{"formula": "Σ9 (7 7 10)/(-1 -1 14)[1-10] asymmetric tilt grain boundary in bcc W", "xc": "DFT (r2SCAN)", "smallest distance between two W atoms [angstrom]": 2.48}